DFT results

Crystal, Space group, Case, Theory, Result
GeSn5N8, Pm, -, PET-OMAD-S (machine-learned potential), highest zone-centre vibration of the computed cell 803.7 cm⁻¹
cassiterite (tin dioxide), -, "N substituting for O (N_O), site fraction 1/16", LDA, net spin moment of the cell 1 μB; largest spin moment on one atom 0.940 μB